Simulation summary

Cs₂AgSb in Cmcm by r²SCAN -> heat of formation -0.51 eV atom⁻¹
BaAu₂Ge₂ in I4/mmm by GGA-PBE -> net magnetic moment μ 0.00 μB/atom